According to r2SCAN+rVV10, a single Ni adatom on diamond(111), with one H on each top C atom (remark: it has partly or wholly broken a bond of the surface) has a minimum adatom–H distance in the ground-state adsorption geometry of 1.44 Å, an adsorption height at the most stable site, measured from the clean surface's topmost atom of 0.65 Å, a Bader charge at the preferred adsorption site of 0.33 e and an unsigned Hirshfeld spin moment of the adatom in its ground-state adsorption site of 0.00 Bohr magnetons.